Within r²SCAN, C2H7N3O2 (P-1) (+1.2% biaxial strain in the (010) plane) is found to have a calculated energy band gap of 4.1 eV. Within SevenNet-0+D3(BJ) (machine-learned potential), trigonal barium calcium selenide (Ba2CaSe3) (P-3m1) is found to have a C44 of 28.42 GPa, a νH of 0.296, a polycrystalline longitudinal sound velocity of 3.808 km s⁻¹, a S-wave velocity of the polycrystalline material of 2.051 km s⁻¹ and an elastic Debye temperature θD of 214.7 K. rhombohedral Zr-Nb-Mo-Al compound ZrNb3Mo3Al (R3) was studied in MACE-MPA-0 (machine-learned potential), where its lowest ω_opt(Γ) (< 0 if imaginary) equals 88.12 cm⁻¹. Within PET-OMAD-S (machine-learned potential), tetragonal Ag-Cu-In compound Ag12CuIn3 (P4/mmm) ([110] axis strained uniaxially by +1.2%) is found to have a mean atomic volume of 17 A^3/atom. InGa2BSb4 (R3m) was studied in PBEsol, where its formation energy equals 0.2 eV/atom. tetragonal calcium palladium hydride (Ca2PdH4) (I4/mmm) was studied in r²SCAN, where its formation energy equals -0.6 eV/atom. cubic Ag-In-Sn compound Ag12In3Sn (Im-3m) was studied in PBEsol, where its mean density of states in a window of roughly ±0.4 eV centred on EF equals 0.310 states/eV per atom. Within PBEsol, hexagonal rubidium niobium bromide (RbNbBr3) (P63/mmc) is found to have a formation energy of -1.2 eV/atom.